Calculated properties

EuZn$_{2}$Sn$_{2}$ [P4/nmm], (1 0 0) face, 6.8 Å thick layer by HISS -> electron work function 4.32 eV
Hf6CuAs2 [P-62m], (10-10) surface, 19.0 Å film by r2SCAN -> electron work function 3.86 eV
CaLa$_{4}$Zn$_{5}$ [P4/mmm], (1 0 1) face, 10.8 Å thick layer by r²SCAN+rVV10 -> electron work function 3.16 eV
CsCl-type VTc, (1 1 0) face, 4.2 Å thick layer by r²SCAN+SOC -> electron work function 4.54 eV
CaIrP, thin film exposing the (100) face, thickness t ≈ 8 Å (ordered-cell indices) by r2SCAN -> electron work function 3.30 eV
SrPtZn [P-62m], (10-10) face, 12.5 Å thick layer by r2SCAN -> electron work function 2.28 eV
Pd$_{2}$Te$_{3}$ [R-3c], (10-11) face, 5.8 Å thick layer by PBEsol -> electron work function 4.85 eV
Ti2Pd2AlSb [I-42d], (110) surface, 8.5 Å film by PBEsol -> electron work function 4.16 eV
TaRh$_{2}$Al [P4/mmm], (1 1 0) face, 10.2 Å thick layer by HSE03 -> electron work function 4.64 eV
TaAu$_{5}$ [Amm2], (0 1 0) face, 4.2 Å thick layer by LDA -> electron work function 4.98 eV
Y$_{2}$PtIn, thin film exposing the (110) face, approximately 10 Å thick, indexed in the ordered unit cell, with Al on the outermost In sites by MVS -> electron work function 3.33 eV
YFe$_{2}$GeP [I4mm], (1 0 0) face, 3.9 Å thick layer by SOGGA -> electron work function 4.11 eV
UAu$_{2}$ [P6/mmm], (10-10) face, 4.1 Å thick layer by PBEsol (remark: not the ground state) -> electron work function 4.87 eV
Sr$_{2}$CaAu [Pnma], (0 1 0) face, 20.6 Å thick layer by PBEsol -> electron work function 2.56 eV
Ti5Mn4Fe [P4/mmm], (101) surface, 11.5 Å film by r2SCAN (remark: doubtful) -> electron work function 3.62 eV
IrCu, thin film exposing the (110) face, approximately 8 Å in thickness, {110}-oriented in the parent tetragonal frame, nickel in place of the outermost copper by HSE06 (remark: doubtful) -> electron work function 4.80 eV
Sc$_{4}$SnBiN$_{2}$ [P-6m2], (11-20) face, 8.3 Å thick layer by HSE12s -> electron work function 3.49 eV
DyNiSb$_{2}$ [P4/nmm], (1 0 0) face, 4.3 Å thick layer by PBEsol -> electron work function 4.07 eV
Pt$_{2}$B [Pnnm], (0 1 0) face, 5.6 Å thick layer by HSE06 -> electron work function 5.07 eV
TaWS3Se, neutral W vacancy in a sheet, 36-atom cell by r²SCAN+SOC (remark: doubtful) -> electron work function 5.70 eV
Sr$_{3}$Mg$_{2}$Au$_{3}$Sn [Amm2], (0 1 0) face, 20.2 Å thick layer by HSE06 -> electron work function 2.83 eV
HfPd$_{2}$Sn, thin film exposing the (110) face, film thickness ~9 Å by PBEsol -> electron work function 4.28 eV
Au$_{2}$PdSn [I-4m2], (1 0 0) face, 8.2 Å thick layer by HSE12s -> electron work function 4.66 eV
MoReS$_{4}$, neutral $\mathrm{Mo_{Re}}$ (site 2 of 2) in a sheet, cell size N$_{atoms}$ = 36 by PBEsol (remark: doubtful: a missing or small moment may come from starting with too little spin, or none) -> electron work function 4.48 eV